Simulation summary

r2SCAN meta-GGA gives Ra6Ru3O12Cl2 (P-3m1) a ⟨q_Bader⟩(Ra) of 1.65 e, a ⟨q_Bader⟩(Ru) of 1.92 e, a ⟨q_Bader⟩(O) of -1.16 e and a ⟨q_Bader⟩(Cl) of -0.86 e. r2SCAN+rVV10 predicts that C6H18Br4N2Po (No. 9) has a formation energy from the elements of -0.32 eV per atom. r2SCAN+U gives F6K3V (No. 12) a Curie–Weiss temperature of 0.041 K. In the lab, F6K3V (phase not stated) shows a Curie-Weiss temperature of -14 K. r2SCAN+U+rVV10 predicts that Cl4FK2Ti (No. 123) has an energy above the ground-state hull of 0.0 meV per atom and a theoretical density of 2.32 g/cm^3. r2SCAN+rVV10 predicts that the 121Sb Mössbauer spectrum of Na3BaSr2BiSb2 (Amm2) has a Sb isomer shift δ (vs. InSb) of 1.39 mm/s, a Sb quadrupole coupling constant of -1.06 mm/s, an EFG Vzz (Sb) of 2.42 ×10²¹ V/m² and a η of the EFG at Sb of 0.41. r2SCAN+U predicts that ZnCrSiO5 (P-1) has a saturation magnetic polarisation Js of 0.27 T. r2SCAN+rVV10 gives Bi8Pd3Sr4 (No. 115) a λ_dip (reflectance) of 420 nm and a dip reflectance of 27 %. r2SCAN meta-GGA predicts that Ir3Mg2PtSn4 (No. 115) has a distance between the nearest iridium and tin atoms of 2.59 angstrom, a distance between the nearest platinum and tin atoms of 2.64 angstrom and a distance between the nearest magnesium and iridium atoms of 3.10 angstrom.